Calculated properties

diamond(100)-(2×1), with one H on each dimer atom, after replacing 7.9 H per nm² by F (1.01 nm² cell) was studied in r²SCAN+rVV10 (remark: this method missed its lab check on level shifts), where its energy of the highest occupied electronic state in the slab's upper half, with the vacuum level at zero equals -6.69 eV and its LUMO energy of the top half of the slab with respect to the vacuum level equals -1.23 eV.